Formula  lab value  Method  Remark  Calculated VBM–CBM gap [eV]
TlSe-type thallium indium ditelluride  band gap 0.86 eV (indirect)  WC  doubtful: the gap is so narrow that the bands may be crossed or inverted  0.09